## MgHfTiO5 (C2/m, #12)
r2SCAN results
remark: doubtful: it includes the strain energy of another functional's geometry
heat of formation: -3.47 eV per atom